[rev-vdW-DF2] bare Ru(0001), band of the antisymmetric Mo-F stretch of F bonded to Mo and Ru (one mode per cell) at the reacting site after the step MoF6 → MoF5* + F*, 1.0 nm² cell (remark: such values missed their lab check in r2SCAN+rVV10; the product may have lower forms): harmonic wavenumber = 443 cm-1
[r2SCAN+rVV10] hydroxylated α-Al2O3(0001), with 15.3 bridging OH per nm², gain peak (mostly the O-H stretch of weakly hydrogen-bonded OH bonded to two Al; the higher in wavenumber of 2 such) in the infrared difference spectrum (after less before, reacting groups only, field normal to the surface, 20 cm-1 line width) of the step O-H* + MoOCl4 → O-MoOCl3* + HCl, 1.4 nm² cell (remark: such values missed their lab check in r2SCAN+rVV10; the product may have lower forms): harmonic wavenumber = 3717 cm-1
[DFT (r2SCAN)] diamond cubic Si (Fd-3m), In on Si's site next to interstitial H, charge 0, C1 but nearly Cs symmetry, local vibrational mode: the 2nd highest of 2 (remark: less sure, as it changed much in a smaller cell): harmonic wavenumber = 673 cm-1, harmonic wavenumber (³⁰Si in place of ²⁸Si at a Si 1.49 Å from the defect's H) = 670 cm-1
[r2SCAN+rVV10] hydroxylated monoclinic HfO2(-111), with 2.3 terminal OH and 2.3 bridging OH per nm², band of the skeletal bend at CH bonded to two C (mixed with the skeletal bend at C bonded to two C and N; the 3rd highest in wavenumber of 3 such; one mode per cell) at the reacting site after the step OH* + aniline → NHPh* + H2O, 1.3 nm² cell (remark: such values missed their lab check in r2SCAN+rVV10; the product may have lower forms): harmonic wavenumber = 425 cm-1, harmonic wavenumber with D in place of H = 381 cm-1